Calculated properties

Se1 Te1 Zr1 in No. 156, neutral H interstitial defect, 27-atom cell, μi = μi(pure element); LDA; E_form 0.19 eV
O3 W1 in No. 129, neutral vacant O site (next to 2 W), O-rich chemical potentials, 32 atoms per supercell, biaxial ε∥ = -1% in (001); revTPSS (remark: doubtful: it includes the strain energy of another functional's geometry); E_form 3.65 eV
1T-TiS₂ in No. 164, neutral vacant Ti site, Ti-rich chemical potentials, 27 atoms per supercell, biaxial ε∥ = +1.5% in (0001); LDA (remark: doubtful: it includes the strain energy of another functional's geometry); E_form 6.86 eV
MAX-phase Ti₂AlN, neutral Al on the Ti site, 32-atom cell, μi = μi(pure element); r²SCAN; E_form 2.01 eV
O3-NaTiO₂ in No. 166, neutral vacant Ti site, 28-atom cell, μi = μi(pure element); PBE; E_form 0.85 eV
Sn1 Zr3 in No. 225, neutral Zr on the Sn site, in the zirconium-rich limit, using a cell of 32 atoms; PBEsol; E_form 0.31 eV
NaBiSe2 in R3m, neutral Se-on-Bi antisite, 32-atom cell, from the pure elements; LDA (remark: doubtful: it includes the strain energy of another functional's geometry); E_form 1.71 eV
Al2 La1 O6 Y1 in No. 155, neutral Y on the La site, 40-atom cell, μi = μi(pure element); optB88-vdW (remark: doubtful: it includes the strain energy of another functional's geometry); E_form -0.39 eV
Mo2 Si6 W1 in No. 21, neutral vacant W site, 36-atom cell, μi = μi(pure element); LDA (remark: doubtful: it includes the strain energy of another functional's geometry); E_form 2.73 eV
rock-salt TaC in Fm-3m, neutral Ta vacancy, 32-atom cell, Ta-rich; PBEsol (remark: doubtful); E_form 4.61 eV
ordered Si₀.₅Ge₀.₅ in No. 4, neutral H interstitial defect, in the germanium-rich limit, using a cell of 32 atoms; PBE (remark: doubtful); E_form 1.43 eV
ordered Sc₀.₆In₀.₄N in No. 166, neutral vacant N site (next to 6 Sc), 30-atom cell, μi = μi(pure element); PBEsol; E_form 3.77 eV
Bi1 Sb1 Se1 Te2 in No. 160, neutral Sb on the Se site, 35-atom cell, μi = μi(pure element); PBE+D3(BJ); E_form 0.88 eV
Al2 Cu1 Mg1 in No. 63, neutral Mg on the Cu site, 32-atom cell, μi = μi(pure element); PBEsol; E_form 1.91 eV
ordered CdTe₀.₂₅Se₀.₇₅ in No. 215, neutral vacant Se site, 32-atom cell, μi = μi(pure element); vdW-DF2 (remark: doubtful: it includes the strain energy of another functional's geometry); E_form 1.88 eV
zinc-blende GaP in No. 216, neutral Ga on the P site, in the gallium-rich limit, using a cell of 32 atoms; RPBE (remark: doubtful: it includes the strain energy of another functional's geometry); E_form 2.23 eV
β-Si₃N₄, neutral vacant N site (site 1 of 2), in the nitrogen-rich limit, using a cell of 28 atoms; LAK (remark: doubtful: it includes the strain energy of another functional's geometry); E_form 6.56 eV
Pt3 S2 Se6 Sn1 in No. 156, neutral vacant S site (next to 3 Sn), 36-atom cell, μi = μi(pure element); optB88-vdW (remark: doubtful: it includes the strain energy of another functional's geometry); E_form 1.27 eV
ordered Cd₀.₇₅Zn₀.₂₅S in No. 215, neutral vacant S site, 32-atom cell, μi = μi(pure element); r²SCAN; E_form 2.85 eV
vacancy-ordered double perovskite Rb₂PtCl₆ in No. 225, neutral vacant Pt site, 36-atom cell, μi = μi(pure element); SevenNet-0 (machine-learned potential); E_form 5.12 eV
Cd1 Mg3 O6 Zn2 in No. 8, neutral Cd on the Zn site (site 1 of 2), 36-atom cell, μi = μi(pure element); MACE-MPA-0 (machine-learned potential); E_form 0.98 eV
ordered Sn₀.₅Si₀.₅C in No. 156, neutral Sn on the Si site (site 3 of 3), 36-atom cell, μi = μi(pure element); PET-OMat-S (machine-learned potential); E_form 1.42 eV
Fe1 Mn1 Pd6 in No. 225, neutral Pd on the Mn site, 32-atom cell, μi = μi(pure element); r²SCAN (remark: doubtful: it includes the strain energy of another functional's geometry); E_form 1.57 eV
Mg3 S5 Se1 Zn3 in No. 156, neutral Se on the S site (site 5 of 5), 36-atom cell, μi = μi(pure element); PET-OMat-S (machine-learned potential); E_form 0.20 eV
Al6 O1 Zr10 in No. 162, neutral vacant Zr site (site 3 of 3), 34-atom cell, μi = μi(pure element); PBE; E_form 2.16 eV
defect chalcopyrite HgIn₂Te₄, neutral vacant In site (site 1 of 2), 35-atom cell, μi = μi(pure element); PET-OMat-S+D3(BJ) (machine-learned potential); E_form 2.42 eV
In3PAsSb in Pm, neutral As-on-In antisite (site 1 of 6), 24-atom cell, from the pure elements; LDA (remark: doubtful: it includes the strain energy of another functional's geometry); E_form 1.37 eV
ScInN2 in P-1, neutral N vacancy (next to 4 In and 2 Sc), 24-atom cell, from the pure elements; PET-OMat-S (machine-learned potential); E_form 1.50 eV
ordered WS₁.₂₅Te₀.₇₅ in No. 6, neutral vacant Te site (site 1 of 3), 24-atom cell, μi = μi(pure element); SevenNet-0+D3(BJ) (machine-learned potential); E_form 1.84 eV
Zr2CS MAX phase in P63/mmc, neutral S vacancy, 32-atom cell, from the pure elements; LDA (remark: doubtful: it includes the strain energy of another functional's geometry); E_form 4.93 eV
GeSi2 in C2/m, neutral Si-on-Ge antisite, 36-atom cell, Ge-rich; RPBE (remark: doubtful: it includes the strain energy of another functional's geometry); E_form -0.11 eV
WMoSTe3 in P3m1, neutral S vacancy, 24-atom cell, from the pure elements; PET-MAD-S 1.6 (machine-learned potential) (remark: doubtful: it includes the strain energy of another functional's geometry); E_form 4.04 eV